* ligand-dissociation step Ru(cyclo[CCHCHCHCH])(C₂H₅)(CO)₂* ⟶ Ru(C₂H₅)(CO)₂* + cyclo[CCHCHCHCH]* at the Ru(101̄1) surface: harmonic transition-state theory on r2SCAN+rVV10//rev-vdW-DF2 (remark: the same calculation in rev-vdW-DF2 missed its lab check on barriers) log₁₀(k_−1/s⁻¹), reverse step, per site with θ = 1 for each reacting adsorbate, T = 300 °C 4.9
* amorphous In-Ga-O with In:Ga = 1:5, O atom (bonded to 1 In and 2 Ga; 3.63 Å from the defect) at interstitial H (charge -1; as a hydroxyl; nearest metals Ga at 2.6 Å, In at 2.7 Å, Ga at 2.8 Å, Ga at 2.9 Å and Ga at 3.2 Å): LAK on r2SCAN geometries (remark: such values missed their lab check; a learned potential made the glass; metals trap two of the electrons, and in HSE06 such forms are almost never as stable as charge +1; includes a lasting rearrangement of the glass) C_Q (e²qQ/h) of ¹⁷O 5.15 MHz
* α-quartz SiO₂(0001), geminal silanol density 9.7 nm⁻², loaded with 2.8 nm⁻² HCl, one impact of a neutral 50 eV Ar atom, incident along the normal, on a line that passes 1.88 Å from Cl 2.1 Å above the top and 0.48 Å from H 0.6 Å above the top, slab at 0 K, depths below the host's highest atom, negative above it: r2SCAN molecular dynamics (remark: the total energy wasn't well conserved; one trajectory, not a mean) kinetic energy of the substrate at t = 26.5 fs 4.43 eV, kinetic energy of the substrate at t = 29.8 fs 9.48 eV, kinetic energy of the substrate at t = 52.6 fs 26.19 eV, kinetic energy of the substrate at t = 130.4 fs 17.12 eV, kinetic energy of the substrate at t = 243.5 fs 16.03 eV, kinetic energy of the substrate at t = 314.6 fs 12.59 eV
* gaseous BMe(NMe2)2, name: bis(dimethylamino)(methyl)borane: binary-encounter-Bethe (BEB) theory on Hartree-Fock orbitals with an ωB97M-V threshold (remark: this method missed its lab check) maximum total electron-impact ionization cross section 20.2 Å²
* formation of CrO₂(SiClF₂)Cl from CrO₂Cl₂ and SiF₂ via gas-phase insertion: ωB97X-D3(BJ) first reactant's reacting Cr–Cl bond length 2.11 Å, MBO(Cr–Cl) for the reacting bond in the first reactant 1.05, Hirshfeld partial charge on the Cr atom of the first reactant 0.70 e
* cubic ordered AlSb₀.₁₂₅As₀.₈₇₅ in F4̄3m, substitutional I on the Sb site (I_Sb), an ordered alloy: HSE06 (2+/0) charge transition level above the VBM 1.37 eV, (2+/0) charge transition level below the CBM 0.30 eV
* HfN in Fm-3m, Hf vacancy at the coherent twin boundary through the cations on (111): PBEsol on r2SCAN geometries (remark: not checked against measurements; the reference site may not be converged) segregation energy at the site closest to the fault plane (negative = bound) 0.956 eV, segregation energy at the lowest-energy site near the fault (negative = bound) 0.216 eV
* isolated Cr adatom on Ti(0001): transition-state theory on r2SCAN+rVV10 with PBEsol's prefactor (remark: this method missed its lab check on barriers; only a scale, as the barrier is under 3 kT) surface-diffusion hop rate per path, lowest-barrier direction, 25 °C 1.4e+12 s⁻¹, surface-diffusion hop rate per path, lowest-barrier direction, 100 °C 1.5e+12 s⁻¹, surface-diffusion hop rate per path, lowest-barrier direction, 250 °C 1.7e+12 s⁻¹, surface-diffusion hop rate per path, lowest-barrier direction, 400 °C 1.7e+12 s⁻¹
* amorphous In-Zn oxide (In:Zn = 1:2), nearest metal to an H on metal at an O vacancy holding one H (charge -1; with two electrons trapped on metals): LAK on r2SCAN geometries (remark: such values missed their lab check; a learned potential made the glass; most sites may ionize in a larger cell; some sites include a lasting rearrangement of the glass; most sites are probably less stable than at charge +1) average absolute value of e²qQ/h (C_Q) for ⁶⁷Zn at 23 such sites occupied by zinc 16.8 MHz, unsigned ⁶⁷Zn QCC (C_Q), min. over 23 Zn sites 8.9 MHz, maximum magnitude of the ⁶⁷Zn quadrupolar coupling constant C_Q over 23 sites where that atom is Zn 24.5 MHz, 1σ scatter of absolute ⁶⁷Zn C_Q values over 23 sites occupied by Zn 4.2 MHz, magnitude of the ⁶⁷Zn quadrupole coupling constant C_Q (e²qQ/h), mean of 17 sites bonded to 3 O and 1 H 17.7 MHz, magnitude of the ⁶⁷Zn quadrupole coupling constant C_Q (e²qQ/h), mean of 6 sites bonded to 4 O and 1 H 14.1 MHz
* the aqueous cleavage of the Mo-O bond of MoO2(OH)-OMoO2OH (a cluster model of MoO3) by H3PO4, 2 further explicit waters, etchant at 1 mol/L, a path on which the metal first binds the new group: B3LYP-D4/C-PCM (remark: this method missed its lab check; a lower path may exist; the metal has fewer neighbors than in many solids, so may react far more easily than its film; the metal may hold too few waters; ωB97M-V's barriers on metals are below measured ones; forms with a further bridge, which can be much lower, were left out) Gibbs free energy increase at 25 °C between the two points that define the ωB97M-V barrier 16.6 kJ/mol
* gaseous Ni(CO)2(NCMe)⁻, doublet, anion of: (acetonitrile)dicarbonylnickel: ωB97X-D3(BJ) q_Hirshfeld(Ni) -0.13 e, lowest Hirshfeld charge on any carbonyl ligand -0.28 e, most positive Hirshfeld fragment charge of any coordinated CO -0.24 e, Hirshfeld group charge of the NCMe ligand -0.34 e, Hirshfeld spin population on the Ni atom 0.13, lowest spin population on any one carbonyl ligand from Hirshfeld analysis 0.28
* single O atom inserted into amorphous Cu₅₀Ta₅₀, in one cell, at the most stable site, with nearby atoms Ta 2.08, Ta 2.16, Ta 2.20, Ta 2.20, Ta 2.21 Å away, without zero-point energy: PBEsol on rescaled r2SCAN geometries (remark: not checked against measurements; the glass itself settled at a site, which makes this unsure; a most stable site has a host atom moved to another place, and a lower one may have been missed; a learned potential made the glass) dissolution energy per atom from gaseous triplet O₂ at the most stable site -4.19 eV